Computed values

crystal  space group  system  functional  remark  result
cubic Rh  Fm-3m  C atoms randomly occupying interstitial sites, 5.8 defects per 100 lattice sites  DFT (PBEsol)  -  typical d_NN(C–C) 3.57 Å; typical nearest-neighbor distance from C to Rh 1.97 Å; typical d_NN(Rh–Rh) 2.63 Å
otherwise H-covered Si(001)-2×1 with rebonded SB steps  -  reaction B(CH3)3(g) → B(CH3)2* + CH3* (dissociative adsorption) at two neighbouring rebonded atoms at a step's foot (bare Si and bare Si), 4.73 nm² cell  HSE06-D3(BJ)//r²SCAN+rVV10  r2SCAN+rVV10 missed its lab check on barriers  E_a (relative to the adsorbed state) 0.18 eV; TS energy vs. separated reactants -0.51 eV; ΔE‡_rev 1.91 eV
amorphous In-Ga-Zn oxide (In:Ga:Zn = 1:1:4)  -  O atom (bonded to 1 In, 1 Ga and 1 Zn; 1.95 Å from the defect) at interstitial H (charge -1; as a hydroxyl; nearest metals Zn at 2.4 Å, Zn at 2.5 Å, Ga at 2.5 Å, Ga at 2.8 Å and In at 3.2 Å)  LAK on r²SCAN geometries  such values missed their lab check; a learned potential made the glass; it may ionize in a larger cell; metals trap two of the electrons, and in HSE06 such forms are almost never as stable as charge +1; includes a lasting rearrangement of the glass  NQCC C_Q for ¹⁷O 4.74 MHz
alpha-GaN  -  substitutional vanadium on the Ga site  r²SCAN with HSE06 band edges  this method missed its lab check on levels  zero-phonon line energy E_ZPL for capture of an electron by the defect with charge +2 1.83 eV; reorganisation energy λ for electron capture by a centre of charge +2 0.53 eV; average phonon energy for electron capture in charge state +2 85 meV; lower bound on the HR factor for electron capture at charge +2 6.2; classical activation energy for non-radiative electron capture by a centre of charge +2 0.79 eV; emission FWHM at 300 K for electron capture in charge state +2 0.52 eV
gas-phase dissociative ionization e⁻ + PtMe3(OH) → PtMe2(OH) + CH3⁺ + 2 e⁻  -  -  CCSD(T)//ωB97X-D3(BJ)  not checked against measurements  thermochemical reaction threshold ΔE(0 K) 12.01 eV
Sc-substituted polar orthorhombic HfO2 with Sc on 12.5% of cation sites and 3.12% of the O sites vacant to compensate it  -  fully relaxed at zero stress, one Hf28Sc4O62 special quasirandom structure, uniform switching path that exchanges the polar and spacer layers  r2SCAN meta-GGA  not checked against measurements  energy barrier to polarisation reversal, ΔE_b 61.0 meV per formula unit; reaction energy of polarization switching, E_final − E_initial, without dopant rearrangement 26.8 meV per formula unit; P_s = ΔP/2 along the c axis 43.6 μC/cm2
wurtzite AlN with 20.8% B on the cation sublattice  -  cell and ions relaxed to zero stress, single Al38B10N48 SQS cell  HSE06 on r²SCAN+rVV10 geometries  this method missed its lab check  computed bandgap energy (counting any defect levels) 5.78 eV
AlN(10-10), with one OH on each top Al and one H on each top N, after replacing 6.5 OH per nm² by Cl  -  removal of one surface atom as AlCl3(g), 0.93 nm² surface cell  r²SCAN+rVV10  not checked against measurements; an upper bound; the starting surface has a lower form  E_removal (easiest site found, any ligands from the surface) 6.46 eV
NH2 adsorbed on an isolated graphene sheet  -  molecularly adsorbed at 0.77 per nm²  r²SCAN+rVV10  not checked against measurements  E_ad (negative values indicate attraction to the surface) -0.16 eV
breaking of the Si-N bond in a cluster model of SiCN, Si(NH2)3-N(CH3)SiH3, on reaction with HF2⁻ in the aqueous phase  -  plus 3 explicit H2O, etchant conc. 1 M, proceeding associatively  LC-ωPBE-D3(BJ)/SMD//B3LYP-D4  this method missed its lab check  relative Gibbs energy of the post-reaction complex (25 °C, separated reactants as zero) -15.8 kJ mol⁻¹
dissociation of an isolated IrH2Cl molecule into IrH2 and Cl⁻ upon capture of a free electron  -  -  PBE0-D3(BJ)//ωB97X-D3(BJ)  not checked against measurements  thermochemical reaction threshold ΔE(0 K) -0.10 eV
the reaction AlH(N(CH3)2)2* → Al(N(CH3)2)2* + H* on Al-terminated θ-CuAl2(001)  -  -  harmonic transition-state theory on optB88-vdW//rev-vdW-DF2  the same calculation in rev-vdW-DF2 missed its lab check on barriers  log10 of the forward rate coefficient in s⁻¹ at 200 °C 6.1; log10 of the forward rate coefficient in s⁻¹ at 300 °C 7.5; log10 of the forward rate coefficient in s⁻¹ at 400 °C 8.6; 300 °C reverse rate constant per site at unit coverages, log10(k/s⁻¹) 9.8; log10 of the reactive sticking probability at 300 °C 0.0
(101)-oriented α-cristobalite SiO2 with a single-silanol surface concentration of 4.9 × 10¹⁴ cm⁻²  -  surface O atom (bonded to H and Si, and to Zr of the adsorbate; level with the adsorbate-free surface's top heavy atom) beside reacted Zr(NMe2)4 (turned into C8H26N4Zr (with H2 from the slab, on O)), adsorbed at an areal density of 0.61/nm²  r²SCAN on r²SCAN+rVV10 geometries  other products may be lower  Bader charge on O in the ground state -1.42 e; Bader charge of O with the core hole (hole charge included) -0.89 e
free-standing (-111) slab of monoclinic (P21/c) HfO2 with 6 cation layers  -  bare, doped with 1 Al for Hf and 1 F for O per 44 Å² cell, dopants in the outermost cation layer  PBEsol on r²SCAN+rVV10 geometries  the same calculation in r2SCAN+rVV10 missed its lab check  Al segregation energy with respect to the middle of the slab (negative values favor segregation) -1.008 eV per Al
post-reactive complex for WOCl4 + AlH3 → WH(O)Cl3 + AlH2Cl (ligand exchange, gas phase)  -  singlet spin state  ωB97X-D3(BJ)  -  Mayer bond order of the additional Cl–Al bond between the two reactants 0.66; Hirshfeld group charge Q of the atoms originating from the first reactant -0.05 e
amorphous In-Ga-Zn oxide (In:Ga:Zn = 10:1:1)  -  O atom (bonded to 4 In; 3.44 Å from the defect) at interstitial H (charge +1; as a hydroxyl; nearest metals In at 2.6 Å, In at 2.6 Å, Ga at 2.7 Å, In at 3.1 Å and Zn at 3.2 Å)  r2SCAN meta-GGA  such values missed their lab check; a learned potential made the glass  NQCC C_Q for ¹⁷O 1.59 MHz; asymmetry parameter η of the electric field gradient tensor 0.74
Ge dangling bond with mixed back-bonding (two Si, one Ge) near SiO2-covered relaxed Si0.25Ge0.75(001)  -  1.4 Å into the Si0.25Ge0.75 from interface 1, total charge 0, reaction: Ge• + HF → Ge-F + H  r²SCAN+rVV10 + transition-state theory with a kT/h prefactor  one path at one site in one model; the released atom ends up bonded, not free; not checked against measurements  common logarithm of the forward rate coefficient in s⁻¹, with zero-point correction, at 125 °C -5.2; common logarithm of the forward rate coefficient in s⁻¹, with zero-point correction, at 400 °C 2.4; decadic logarithm of the ZPVE-corrected rate constant of the reverse reaction in s⁻¹ at 125 °C -2.4; decadic logarithm of the ZPVE-corrected rate constant of the reverse reaction in s⁻¹ at 400 °C 4.1
Cl atom transfer from adsorbed AlClI to the Al-terminated Al3Ti(110) surface, leaving AlI*  -  -  optB88-vdW//rev-vdW-DF2  the same calculation in rev-vdW-DF2 missed its lab check  activation energy from the adsorbed reactant 0.40 eV
the reaction CH3CNC* + O* → CH2CNC* + OH* on Ru(10-15)  -  -  harmonic transition-state theory on rev-vdW-DF2  this method missed its lab check on barriers  log10 of the forward rate coefficient in s⁻¹ per surface site at 200 °C, for unit coverages of the reactants -3.3; log10 of the forward rate coefficient in s⁻¹ per surface site at 300 °C, for unit coverages of the reactants -0.5; log10 of the forward rate coefficient in s⁻¹ per surface site at 400 °C, for unit coverages of the reactants 1.5; 300 °C reverse rate constant per site at unit coverages, log10(k/s⁻¹) 2.5
single Rh adatom on bare Si0.5Ge0.5(100), with buckled dimers (p(2×2))  -  surface reactions not excluded  DFT (PBEsol)  the same calculation in r2SCAN+rVV10 missed its lab check; an atom lies within the surface; it reacts with the surface, and a lower structure may well be missing  −E_ads, relative to the free atom (positive for stable adsorption) 6.41 eV
gas-phase dissociative electron attachment e⁻ + YCp3 → YCp2 + Cp⁻  -  -  PBE0-D3(BJ)//ωB97X-D3(BJ)  not checked against measurements  thermochemical reaction threshold ΔE(0 K) 2.21 eV
α-Ge  -  Cr_Ge  DD-RSH-CAM  an unsure finite-size correction; this method missed its lab check on levels  zero-phonon line energy E_ZPL for capture of an electron by the defect with charge 0 0.48 eV
amorphous InZnO_x (In/Zn = 1/2)  -  O atom (bonded to 3 In and 1 Zn; 2.72 Å from the defect) at an O vacancy holding one H (charge -1; as H on metal; the missing O was bonded to 4 In; nearest metals In at 1.9 Å, In at 2.2 Å, In at 2.3 Å, In at 2.7 Å and Zn at 2.9 Å)  LAK on r²SCAN geometries  such values missed their lab check; a learned potential made the glass; it may ionize in a larger cell; metals trap two of the electrons, and in HSE06 such forms are almost never as stable as charge +1; the sign means little, as η is near 1  NQCC C_Q for ¹⁷O 2.76 MHz
formation of the [MoO2(HPO4)(OH)(H2O)2]⁻ anion by H⁺ release from aqueous [MoO2(H2PO4)(OH)(H2O)2]  -  ligand, in any protonation state: phosphate  PBE0-D3(BJ)/SMD//B3LYP-D4 with no outer waters and a literature proton hydration energy  the same calculation in ωB97M-V/SMD missed its lab check; the method's mean absolute error on like measurements is 4.1 log units  pK_a at 25 °C -0.2